## ordered Cd₀.₅Zn₀.₅Te (P3m1), +0.75% biaxial strain in the (0001) plane
bond-order (force field) results
energy relative to the unstrained cell: 1.073 meV/atom
mean in-plane stress, positive in tension: 0.689 GPa

## TiSiC2 (P3m1), -2.4% uniaxial strain along [1-100], other dimensions held
GGA-PBE results
mean distance to the nearest neighbour: 1.923 Å
shortest distance from Ti to its first shell of neighbours: 1.974 Å
longest distance from Ti to its first shell of neighbours: 2.087 Å

## Rb2EuIn7 (Cmcm)
PBE+U results
net moment: 0.00 μB per atom

## MnFe₂Ga (I4/mmm), +1.5% biaxial strain in the (001) plane
GGA-PBEsol results
density of states within about 0.4 eV of the Fermi level: 0.879 states/eV per atom
largest spin moment on one atom: 2.311 μB
mean in-plane stress, positive in tension: 5.010 GPa